Computed values

Be2CdZnTe4 (P3m1) was studied in PBEsol+U, where its elastic stiffness coefficient c13 equals 28.42 GPa, its elastic stiffness coefficient c33 equals 115.6 GPa, its elastic stiffness coefficient c44 equals 19.35 GPa, its ν (Hill average) equals 0.292, its longitudinal wave speed cL in a polycrystal equals 3.865 km/s and its isotropic aggregate VS equals 2.095 km/s.
KBaSb (F-43m) was studied in WC (remark: without LO-TO splitting), where its highest optical phonon frequency at Γ equals 117 cm⁻¹.